Calculated properties

r2SCAN predicts that SrCaPd2P2 in P-3m1 has a real part of the dielectric function at 633 nm of -0.86 and an imaginary part of the relative permittivity at 633 nm of 12.
r2SCAN+rVV10 gives Bi2 Sb2 Te3 in R-3m a density of states at the Fermi energy of 0.035 per eV per atom.
r2SCAN predicts that Ca1 Rh3 Sn2 in P6mm has a rhodium 4d occupation number per atom of 8.6, an occupied Rh 4d band centre relative to EF of -2.14 eV, a tin 5s occupation number per atom of 1.4, an occupied Sn 5s band centre relative to EF of -7.97 eV, a tin 5p occupation number per atom of 2.7 and an occupied Sn 5p band centre relative to EF of -3.36 eV.
r2SCAN predicts that Ca1 Pt2 Sb2 in P2_1/m (remark: metallic, and in good metals electrons carry most of the heat) has a B/G ratio of 5.34, a longitudinal sound velocity of 3.52 km/s, a transverse sound velocity of 1.36 km/s, an average elastic wave velocity vm of 1.55 km/s, a T_Debye of 162 K and a minimum lattice contribution to the thermal conductivity of 0.43 W/m-K.